First-principles data

At the GGA-PBEsol level, CdPb<sub>4</sub>STe<sub>4</sub> (space group #160) shows a calculated band gap of 0.4 eV. As measured, unstrained SnO2 (rutile, P42/mnm) has a band gap of 3.7 eV (0 K). According to LDA (VWN), rutile SnO2 (space group P42/mnm) (-4.5% uniaxial strain along [110]) has a calculated band gap of 1.1 eV. At the LDA (VWN) level, lutetium oxyiodide (space group #129) (in the LaOI lattice) shows a calculated band gap of 2.8 eV. According to HSE, TiNi<sub>5</sub> intermetallic (space group #65) (uniaxial strain ε = -3% along [001]) has a calculated band gap of 0.0 eV. According to BEEF-vdW, IrPt<sub>5</sub> intermetallic (space group #12) has a calculated band gap of 0.0 eV. According to HSE, Al<sub>2</sub>AsB<sub>4</sub>P<sub>3</sub>Sb<sub>2</sub> (space group #8) has a calculated band gap of 1.1 eV. According to HSE, AsBiSb<sub>2</sub>Y<sub>4</sub> (space group #65) (-3.6% (001) biaxial strain) has a calculated band gap of 0.0 eV. At the RS-DDH level, magnesium zinc selenide (MgZnSe<sub>2</sub>) (space group #115) (1/1 superlattice) shows a calculated band gap of 3.1 eV. According to mBEEF, Li2InAlSe2S2 (space group C2) has a calculated band gap of 2.6 eV. According to B3LYP, AsB<sub>5</sub>PSb<sub>3</sub> (space group #160) (+0.75% (10-10) biaxial strain) has a calculated band gap of 1.7 eV. At the GGA-PBEsol level, cobalt zirconium tantalum silicide (Co<sub>4</sub>ZrTaSi<sub>4</sub>) (space group #65) (+1.6% (001) biaxial strain) shows a calculated band gap of 0.0 eV. According to HSE06+D3, BrI<sub>3</sub>Mg<sub>2</sub> (space group #6) (uniaxial strain ε = +1.5% along [010]) has a calculated band gap of 4.5 eV.